According to RPBE//rev-vdW-DF2, CH3 on Ru(0001) at an initial Cp coverage of 1.9 nm⁻² (supercell area of 1.59 nm²) (remark: the same calculation in rev-vdW-DF2 missed its lab check on clean surfaces) has a chemisorption or physisorption energy (negative if bound) of -1.57 eV.